Computed values

Within PBEsol + dilute-defect thermodynamics, an Al-on-Re antisite in Al₆Re (Cmcm) (remark: not checked against measurements) is found to have an effective defect formation energy E_f,eff from the local Arrhenius slope of concentration at 300 °C, stoichiometric compound of 1.26 eV, an effective formation energy at 300 °C with 0.2 at.% excess Al of 0.00 eV and an effective formation energy at 300 °C with 0.2 at.% excess Re of 3.07 eV.
Within RPBE + dilute-defect thermodynamics, a Zr-on-Si antisite in Zr₂Si (dizirconium silicide) (I4/mcm) (remark: not checked against measurements) is found to have an effective defect formation energy E_f,eff from the local Arrhenius slope of concentration at 300 °C, stoichiometric compound of 3.19 eV, an effective formation energy at 300 °C with 0.2 at.% excess Si of 5.49 eV and an effective formation energy at 300 °C with 0.2 at.% excess Zr of 0.00 eV.
Within RPBE + dilute-defect thermodynamics, an Al-on-Cu antisite in CuAl₂ (copper dialuminide) (I4/mcm) (remark: not checked against measurements) is found to have an effective defect formation energy E_f,eff from the local Arrhenius slope of concentration at 300 °C, stoichiometric compound of 0.57 eV, an effective formation energy at 300 °C with 0.2 at.% excess Al of 0.00 eV and an effective formation energy at 300 °C with 0.2 at.% excess Cu of 1.15 eV.
Within r²SCAN + dilute-defect thermodynamics, an Al vacancy in Zr₄Al₃ (P6/mmm) (remark: this method missed its lab check on diffusion in compounds; uses lower magnetic states in which it wasn't relaxed) is found to have an effective defect formation energy E_f,eff from the local Arrhenius slope of concentration at 300 °C, stoichiometric compound of 2.11 eV, an effective formation energy at 300 °C with 0.2 at.% excess Al of 3.02 eV and an effective formation energy at 300 °C with 0.2 at.% excess Zr of 1.20 eV.
The Al self-interstitial in RhAl (rhodium aluminide) (Pm3̄m) ((Al-Al)_Al dumbbell interstitial, ~⟨01-1⟩ orientation) was studied in RPBE + dilute-defect thermodynamics (remark: not checked against measurements), where its effective defect formation energy E_f,eff from the local Arrhenius slope of concentration at 300 °C, stoichiometric compound equals 7.09 eV, its effective formation energy at 300 °C with 0.2 at.% excess Al equals 6.33 eV and its effective formation energy at 300 °C with 0.2 at.% excess Rh equals 7.85 eV.
Within PBEsol + dilute-defect thermodynamics, Al vacancy in Al3Y (P63/mmc) (remark: the same calculation in r2SCAN missed its lab check on diffusion in compounds) is found to have an effective defect formation energy E_f,eff from the local Arrhenius slope of concentration at 300 °C, stoichiometric compound of 1.60 eV, an effective formation energy at 300 °C with 0.2 at.% excess Al of 2.00 eV and an effective formation energy at 300 °C with 0.2 at.% excess Y of 0.97 eV.
Within r²SCAN + dilute-defect thermodynamics, a Si vacancy in Ti₅Si₃ (pentatitanium trisilicide) (P6₃/mcm) (remark: this method missed its lab check on diffusion in compounds; uses lower magnetic states in which it wasn't relaxed) is found to have an effective defect formation energy E_f,eff from the local Arrhenius slope of concentration at 300 °C, stoichiometric compound of 2.14 eV, an effective formation energy at 300 °C with 0.2 at.% excess Si of 3.75 eV and an effective formation energy at 300 °C with 0.2 at.% excess Ti of 1.14 eV.
A Ru vacancy in RuAl (ruthenium monoaluminide) (Pm3̄m) was studied in RPBE + dilute-defect thermodynamics (remark: the same calculation in r2SCAN missed its lab check on diffusion in compounds; uses lower magnetic states in which it wasn't relaxed), where its effective defect formation energy E_f,eff from the local Arrhenius slope of concentration at 300 °C, stoichiometric compound equals 1.40 eV, its effective formation energy at 300 °C with 0.2 at.% excess Al equals 0.88 eV and its effective formation energy at 300 °C with 0.2 at.% excess Ru equals 1.93 eV.
The Sc self-interstitial in Al₃Sc (scandium trialuminide) (Pm3̄m) (most favourable hollow-site position identified, excluding dumbbell configurations) was studied in r²SCAN + dilute-defect thermodynamics (remark: not checked against measurements), where its effective defect formation energy E_f,eff from the local Arrhenius slope of concentration at 300 °C, stoichiometric compound equals 4.51 eV, its effective formation energy at 300 °C with 0.2 at.% excess Al equals 5.79 eV and its effective formation energy at 300 °C with 0.2 at.% excess Sc equals 3.18 eV.
Al on Ca's site in Al2Ca (Fd-3m) was studied in r²SCAN + dilute-defect thermodynamics (remark: not checked against measurements), where its effective defect formation energy E_f,eff from the local Arrhenius slope of concentration at 300 °C, stoichiometric compound equals 1.34 eV, its effective formation energy at 300 °C with 0.2 at.% excess Al equals 0.00 eV and its effective formation energy at 300 °C with 0.2 at.% excess Ca equals 3.35 eV.
The Al self-interstitial in Ni₅Al₃ (Cmmm) (Al-Ni mixed dumbbell on the Ni site, approximately along ⟨100⟩, a < b) was studied in r²SCAN + dilute-defect thermodynamics (remark: not checked against measurements), where its effective defect formation energy E_f,eff from the local Arrhenius slope of concentration at 300 °C, stoichiometric compound equals 4.55 eV, its effective formation energy at 300 °C with 0.2 at.% excess Al equals 4.28 eV and its effective formation energy at 300 °C with 0.2 at.% excess Ni equals 4.82 eV.
Within r²SCAN + dilute-defect thermodynamics, interstitial Al in Ru2Al3 (I4/mmm) (Al-Al dumbbell on Al's site, oriented about ⟨010⟩) (remark: not checked against measurements; uses lower magnetic states in which it wasn't relaxed) is found to have an effective defect formation energy E_f,eff from the local Arrhenius slope of concentration at 300 °C, stoichiometric compound of 5.29 eV, an effective formation energy at 300 °C with 0.2 at.% excess Al of 4.55 eV and an effective formation energy at 300 °C with 0.2 at.% excess Ru of 6.03 eV.